{"compound": "wet chemical oxidation of the Si-Si bond of Si(SiH3)F2-SiH3 (Si cluster model) with aqueous H2O2", "system": "no further explicit waters, etchant at 1 mol/L, one-step oxidation", "method": "ωB97M-V/SMD//B3LYP-D4", "remark": "this method missed its lab check; a closed shell was kept, though an open one is lower; probably too high, as this functional overestimates saddles with a long O-O bond", "ΔG‡ (separated-reactant reference), 2 Si-O bonds form while Si-Si and O-O break and H transfers, 25 °C [kJ/mol]": 137.4}
{"compound": "Sn–N bond cleavage in SnF3-NHSn(OH)3 (a cluster model of an oxidized tin nitride surface) by OH⁻ in aqueous solution", "system": "3 further explicit waters, etchant at 1 mol/L, hydrolysis", "method": "ωB97M-V/SMD//B3LYP-D4", "remark": "this method missed its lab check; no saddle was found, so a constrained structure stands in for it; includes the metal's uptake of water; the metal may hold too few waters; forms with a further bridge, which can be much lower, were left out", "G(TS) − ΣG(isolated reactants) for Sn–N bond cleavage at 25 °C [kJ/mol]": -159.7}